Co3NbTi4 (P4/mmm) | PBEsol (remark: without LO-TO splitting) | highest zone-center phonon frequency: 288 cm-1
calcium fluorotitanate (Fm-3m) | HSEsol (remark: without LO-TO splitting) | highest zone-center phonon frequency: 672 cm-1
AlGaNP (R3m) | PET-OMAD-S (machine-learned potential) (remark: without LO-TO splitting) | highest zone-center phonon frequency: 671 cm-1
CaNi2P2 (I4/mmm) | PBEsol (remark: without LO-TO splitting) | highest zone-center phonon frequency: 379 cm-1
Hg2SSe2Zn (P3m1) | Stillinger-Weber (force field) (remark: without LO-TO splitting) | highest zone-center phonon frequency: 412 cm-1
ordered Sr0.5Ca0.5Br (R-3m), -1.5% uniaxial strain along [1-100] | HSE06 (remark: without LO-TO splitting) | highest zone-center phonon frequency: 154 cm-1
Zn2GeTe4 (I-4) | HSE06 (remark: without LO-TO splitting) | highest zone-center phonon frequency: 244 cm-1
LuO4Sb (C2/m) | SevenNet-l3i5 (machine-learned potential) (remark: without LO-TO splitting) | highest zone-center phonon frequency: 838 cm-1
tantalum disilicide (Cmcm), on the lattice of HfSi2 | HSE06 (remark: without LO-TO splitting) | highest zone-center phonon frequency: 374 cm-1
chalcopyrite zinc tin diarsenide, -2.4% uniaxial strain along [001] | vdW-DF2 (remark: doubtful: differences from other cells or methods may come from unequal k-meshes, smearings or other settings; without LO-TO splitting) | highest zone-center phonon frequency: 200 cm-1
Al2Mg2S3Te2 (P-3m1), -0.8% biaxial strain in the (0001) plane | HSE06+D3 (remark: without LO-TO splitting) | highest zone-center phonon frequency: 579 cm-1
PtAgZn2 (Fm-3m) | PBEsol (remark: without LO-TO splitting) | highest zone-center phonon frequency: 176 cm-1
Fe2GdSi2 (I4/mmm), on the lattice of LaFe2Si2 | PBEsol (remark: without LO-TO splitting) | highest zone-center phonon frequency: 399 cm-1
AgCuO10Te4 (P-1) | MACE-MPA-0+D3(BJ) (machine-learned potential) (remark: without LO-TO splitting) | highest zone-center phonon frequency: 646 cm-1
ordered Ag2LiIn0.5Ga0.5 (P4/mmm) | PBEsol (remark: without LO-TO splitting) | highest zone-center phonon frequency: 358 cm-1
AlAsPSc (R3m), +0.5% biaxial strain in the (11-20) plane | r2SCAN (remark: without LO-TO splitting) | highest zone-center phonon frequency: 419 cm-1